Computed values

monoclinic Rb3Ce2ZrS6 [#12] was studied in r²SCAN+rVV10, where its saturation magnetization equals 0.10 T and its degree of spin polarisation at the Fermi energy equals 72 %.
tetragonal Ca5Zn3 [#140] was studied in r²SCAN, where its saturation magnetization equals 0.020 T and its degree of spin polarisation at the Fermi energy equals 5 %.
Within r²SCAN, monoclinic Y6Rh2O [#14] is found to have a saturation magnetization of 0.028 T and a degree of spin polarisation at the Fermi energy of 4 %.
Within r²SCAN, NiRhPd [I4mm] is found to have a saturation magnetization of 0.67 T and a degree of spin polarisation at the Fermi energy of -61 %.